First-principles data

With HSE06 on r²SCAN geometries, we obtain for a Zn atom (neighbours O at 1.91, 1.95, 1.96 and 2.13 Å; nearest metal Zn at 2.82 Å; 4.65 Å from the defect) at an O vacancy (charge +1; the missing O was bonded to 1 Ga and 2 Zn; nearest metals Ga at 1.6 Å, Zn at 1.9 Å, Zn at 2.1 Å, Ga at 2.9 Å and Zn at 3.4 Å) in amorphous GaZnO_x (Ga/Zn = 1/2) (remark: not checked against measurements; a learned potential made the glass; the isotropic part lacks core polarization; this form is never the stable one in HSE06) an a<sub>iso</sub>(⁶⁷Zn) of 8.8 MHz, a smallest-magnitude principal value of the ⁶⁷Zn hyperfine tensor of 8.1 MHz, a principal ⁶⁷Zn hyperfine coupling constant of intermediate magnitude of 8.5 MHz and a largest-magnitude principal value of the ⁶⁷Zn hyperfine tensor of 9.7 MHz.

With r2SCAN meta-GGA, we obtain for a Zn atom (neighbours O at 2.05, 2.09, 2.09 and 2.21 Å; H at 1.89 Å; nearest metal Ga at 2.90 Å; 1.7 Å from the defect) at an O vacancy holding one H (charge 0; as H on metal; the missing O was bonded to 1 Ga and 2 Zn; nearest metals Zn at 1.7 Å, Ga at 1.8 Å, Zn at 2.1 Å, Zn at 3.1 Å and Zn at 3.2 Å) in a-InGaZnO (In:Ga:Zn = 1:1:4) (remark: not checked against measurements; a learned potential made the glass; it may ionize in a larger cell; the isotropic part lacks core polarization; this form is never the stable one in HSE06) an a<sub>iso</sub>(⁶⁷Zn) of 20.6 MHz, a smallest-magnitude principal value of the ⁶⁷Zn hyperfine tensor of 15.3 MHz, a principal ⁶⁷Zn hyperfine coupling constant of intermediate magnitude of 17.3 MHz and a largest-magnitude principal value of the ⁶⁷Zn hyperfine tensor of 29.3 MHz.